crystal  case  functional  remark  log10 of the uptake rate ratio of W(110) to SiO2 at 150 °C
bare W(110) versus amorphous SiO2 with 4.1 OH per nm²  initial uptake of methoxo(methyl)bis(methylcyclopentadienyl)hafnium after the inhibitor trimethoxy(propyl)silane (100 Pa; a full layer wherever it stays), precursor at 10 Pa  transition-state theory on r2SCAN+rVV10 (no better than guessing on published processes)  this method missed its lab check on sticking probabilities; first steps on ideal surfaces, not a film's selectivity; one patch of a glass that a learned potential made; the reference surface relaxed to a lower form; the slab has a lower form; this approach missed its lab check on selectivity  -16.4